Formula & Symmetry & Functional & Theoretical band gap [eV] \\
\hline
Ba3ScB9O18 & No. 176 & HSE & 7.3 \\